DFT results

Within PBEsol, K2TiMoO6 (potassium titanium molybdenum oxide) [No. 123] is found to have a density of states N(E) averaged over approximately EF ± 0.2 eV of 0.093 states/eV per atom.
Bi-IV (+3.6% shear deformation between [010] and [100]) was studied in rVV10 (remark: doubtful: the k-mesh, or the interpolation on it, may be too coarse), where its density of states N(E) averaged over approximately EF ± 0.2 eV equals 0.553 states/eV per atom.
K2PbCuCl6 (potassium lead copper chloride) [No. 225] (at p = 0.5 GPa) was studied in r2SCAN (remark: doubtful), where its density of states N(E) averaged over approximately EF ± 0.2 eV equals 0.174 states/eV per atom.
Within revPBE, PtAu [P-6m2] (+0.75% biaxial strain in the (0001) plane) (remark: doubtful) is found to have a density of states N(E) averaged over approximately EF ± 0.2 eV of 0.556 states/eV per atom.
Within r2SCAN, 4H-Ag [P63/mmc] (+4.5% shear strain between [0001] and [11-20]) (remark: doubtful: the differences between the cells may be largely numerical noise or rounding) is found to have a density of states N(E) averaged over approximately EF ± 0.2 eV of 0.262 states/eV per atom.
Within SCAN, the Ru-Ni compound RuNi [No. 156] is found to have a density of states N(E) averaged over approximately EF ± 0.2 eV of 1.202 states/eV per atom.
HfCu5 [F-43m] (at 10 GPa) was studied in PBE, where its density of states N(E) averaged over approximately EF ± 0.2 eV equals 0.541 states/eV per atom.
Ti2Sn [P63/mmc] was studied in PW91 (remark: doubtful), where its density of states N(E) averaged over approximately EF ± 0.2 eV equals 0.605 states/eV per atom.